Relaxed structures from a DFT study of Co(acac)2 adsorbed on Al/Co-terminated CoAl(110) precovered with 4.4 C2H5 per nm²

They can include metastable forms and reference structures, such as a clean host or a free molecule. Learned potentials proposed many of the starting structures, and made any amorphous part.

A slab (Al56C24Co57H49O4, net moment 1.5 μB), relaxed in rev-vdW-DF2 with the first 56 atoms held:
190
Lattice="13.9062 0 0 -4.6354 11.472 0 0 0 27.5" pbc="T T F"
Al 0 0 6
Al 6.953 0 6
Co 4.635 0.819 6
Co 11.589 0.819 6
Al 2.318 1.639 6
Al 9.271 1.639 6
Co 0 2.458 6
Co 6.953 2.458 6
Al 4.635 3.278 6
Al 11.589 3.278 6
Co 2.318 4.097 6
Co 9.271 4.097 6
Al 0 4.917 6
Al 6.953 4.917 6
Co -2.318 5.736 6
Co 4.635 5.736 6
Al 2.318 6.555 6
Al 9.271 6.555 6
Co 0 7.375 6
Co 6.953 7.375 6
Al -2.318 8.194 6
Al 4.635 8.194 6
Co 2.318 9.014 6
Co 9.271 9.014 6
Al 0 9.833 6
Al 6.953 9.833 6
Co -2.318 10.653 6
Co 4.635 10.653 6
Al 3.477 0 8.007
Al 10.43 0 8.007
Co 1.159 0.819 8.007
Co 8.112 0.819 8.007
Al 5.794 1.639 8.007
Al 12.747 1.639 8.007
Co 3.477 2.458 8.007
Co 10.43 2.458 8.007
Al 1.159 3.278 8.007
Al 8.112 3.278 8.007
Co -1.159 4.097 8.007
Co 5.794 4.097 8.007
Al 3.477 4.917 8.007
Al 10.43 4.917 8.007
Co 1.159 5.736 8.007
Co 8.112 5.736 8.007
Al -1.159 6.555 8.007
Al 5.794 6.555 8.007
Co 3.477 7.375 8.007
Co 10.43 7.375 8.007
Al 1.159 8.194 8.007
Al 8.112 8.194 8.007
Co -1.159 9.014 8.007
Co 5.794 9.014 8.007
Al -3.477 9.833 8.007
Al 3.477 9.833 8.007
Co 1.159 10.653 8.007
Co 8.112 10.653 8.007
Co 11.57 0.834 9.939
Al 6.952 0.001 10.049
Al 13.895 0.012 9.969
Co 4.662 0.806 10.02
Al 2.321 1.64 10.006
Al 9.256 1.651 10
Co 6.963 2.449 10.042
Co -0.009 2.468 9.982
Al 4.638 3.264 9.975
Al 11.587 3.293 10.03
Co 2.31 4.106 9.979
Co 9.281 4.101 10.04
Al -0.008 4.913 9.999
Al 6.946 4.898 10.015
Co 4.647 5.739 9.975
Co 11.559 5.752 10.02
Al 2.329 6.568 10.022
Co -0.003 7.38 9.993
Co 6.941 7.376 10.02
Al -2.333 8.205 10.037
Co 2.325 9.008 10.042
Co 9.247 9.002 10.02
Co -2.301 10.656 9.984
Co 4.64 10.658 9.984
Al 9.246 6.545 10.058
Al 4.656 8.208 10.055
Al 0.007 9.832 10.072
Al 6.956 9.84 10.064
Al 12.651 1.701 11.934
Co 5.667 4.098 11.922
Al -1.232 6.567 11.904
Al -3.478 9.846 11.914
Al 10.479 0.008 11.964
Al 3.438 0.086 11.983
Co 1.113 0.756 11.964
Co 8.136 0.88 11.991
Co 10.351 2.401 12
Co 3.502 2.53 11.96
Al 1.225 3.187 11.974
Al 3.434 4.99 11.959
Co 1.132 5.696 11.978
Co 7.971 5.737 11.984
Co 3.531 7.391 12.031
Al 1.196 8.149 12.012
Al 3.501 9.899 12.008
Co 8.234 10.831 12.001
Al 5.812 1.612 12.126
Co -0.987 4.05 12.063
Al 10.515 4.825 12.074
Al 5.744 6.562 12.084
Co 10.284 7.424 12.097
Al 8.048 8.218 12.076
Co -1.237 9.125 12.142
Co 1.15 10.632 12.147
Al 8.082 3.359 12.161
Co 5.818 9.103 12.162
O 10.889 6.057 13.438
H 0.719 0.858 13.644
C 4.891 2.8 13.625
H 3.748 2.973 13.644
C 13.491 0.555 13.654
H 5.265 3.885 13.673
H 8.417 5.792 13.698
H 8.484 0.605 13.822
H 13.045 1.579 13.819
Co -0.224 7.162 13.842
H 8.966 9.324 13.815
C 8.195 4.693 13.878
O 0.835 5.626 13.916
C 4.233 6.828 13.883
O 1.422 8.29 13.874
C 9.454 8.329 13.862
C 10.244 1.977 13.99
C 0.139 4.422 13.994
C -1.276 4.546 13.988
C 1.505 9.682 14.01
C 0.328 10.485 14.04
H 5.328 6.833 14.089
H -3.397 8.547 14.088
O -1.304 8.639 14.119
C -1.033 9.957 14.075
H 9.183 4.335 14.212
C -1.759 5.951 14.2
H 3.951 7.848 14.17
C 6.077 9.615 14.21
H 7.151 9.808 14.235
H 11.059 1.319 14.333
H 5.639 10.621 14.35
C 8.929 1.403 14.503
H 10.427 2.933 14.512
H 12.07 3.767 14.526
H 8.165 2.177 14.636
H 1.842 3.154 14.603
H 3.563 4.808 14.556
H 3.59 9.866 14.641
H 0.435 11.414 14.596
H 2.657 0.352 14.697
C 0.846 3.476 14.945
H 6.276 5.067 14.896
C 3.612 5.858 14.889
H 7.802 7.368 14.922
H -2.999 10.376 14.868
C -1.979 10.754 14.946
C 5.127 2.24 15.047
C 2.573 10.059 15.004
C 13.306 0.007 15.092
C 7.278 4.668 15.102
H 2.585 6.16 15.117
C 8.865 7.588 15.056
H 6.102 1.749 15.183
H 0.237 2.591 15.152
H 9.389 6.646 15.24
H 8.983 10.439 15.232
H 4.344 1.512 15.294
H 2.501 11.118 15.277
H 12.246 0.063 15.377
H 9.03 0.867 15.468
H 7.157 3.655 15.503
C 5.765 8.865 15.523
H 6.145 7.837 15.56
C -2.045 6.21 15.678
H -0.031 0.614 15.82
H 5.051 3.039 15.803
H 4.197 5.863 15.827
H 4.703 8.808 15.784
H 0.985 4.029 15.892
H 7.708 5.274 15.919
H -2.389 7.234 15.868
H 2.416 9.45 15.913
H 11.095 5.5 16.047
H 8.958 8.207 15.969
H -1.644 10.637 15.995
H -1.128 6.04 16.266
H 6.261 9.408 16.352
